At the HISS level, Heusler ScPd₂In(1 1 0) (9.2 Å slab) shows a WF of 4.07 eV. According to r²SCAN+rVV10, an O atom occupying a F lattice site (O_F) (site 1 of 3) in a sheet of In₃SeF₇ (on 1 of 21 sublattice sites) (remark: doubtful: it includes the strain energy of another functional's geometry) has a substitution energy E_sub of 3.21 eV. According to r²SCAN, a film, in (010) orientation, of MgTiAu₄ (~9 Å thick ({001} of the parent tetragonal lattice), outermost Au replaced by Hg) has a calculated energy band gap of 0.00 eV. At the GGA-PBEsol level, Pd4Ag [C2/m] (remark: doubtful: it relaxed to a cell whose proportions differ from the given one's by over 8%) shows an average DOS within approximately ±0.4 eV of the Fermi level of 1.424 states/eV per atom. According to HSEsol, Cs₂BiF₆(1 1 1) [No. 225] (5.4 Å slab) has a WF of 5.77 eV. At the GGA-PBEsol level, a Sr atom occupying a K lattice site (Sr_K) (site 1 of 2) in K₃LaBr₆ [No. 148] (on 1 of 12 sublattice sites) shows a substitution energy E_sub of 0.72 eV. According to r²SCAN+SOC, PuIn(1 1 0) [No. 123] (8.8 Å slab) (remark: doubtful: differences from other cells or methods may come from unequal k-meshes, smearings or other settings) has an average DOS within approximately ±0.2 eV of the Fermi level of 1.658 states/eV per atom, a largest on-site spin moment of 5.451 Bohr magnetons and a maximum absolute local orbital moment of 1.594 Bohr magnetons. At the SOGGA level, Au₄In₅Sn₃ [No. 42] shows an average DOS within approximately ±0.4 eV of the Fermi level of 0.338 states/eV per atom.